First-principles data

compound	space group	functional	mean distance from the Ba site to its 8 nearest neighbours [Å]
AgBa2Br5	C2/c	r2SCAN meta-GGA	3.344